Within RPBE, LaV2Al20 (Fd-3m) is found to have a longitudinal elastic wave velocity of 7.04 km s⁻¹, a transverse sound velocity v_t of 4.19 km s⁻¹ and a Θ_D of 534 K. Experimentally, LaV2Al20 (Fd-3m) has a Debye temperature of 510 K (calorimetric, approximate value, specific heat).